With rev-vdW-DF2, we obtain for SiH3SiH2 adsorbed on the (321) face of molybdenum with an existing adlayer of 1.8 acac/nm² (1.67 nm² cell, acac: acetylacetonate) (remark: an adsorbate has partly split; an adsorbed state may be short-lived; the layer has a lower arrangement that the search missed) a net Bader charge on the adsorbate of -1.00 e, a work function change on adsorption of 0.24 eV and a highest harmonic wavenumber of the adsorbate of 2068 cm-1.

With rev-vdW-DF2, we obtain for Al(C2H5)(acac) adsorbed on Al/Cu-terminated η2-CuAl(001) (axes b < c < a) (acac: acetylacetonate) a net Bader charge on the adsorbate of -1.06 e, a work function change on adsorption (one adsorbate per 1.48 nm²) of -0.25 eV and a highest harmonic wavenumber of the adsorbate of 3064 cm-1.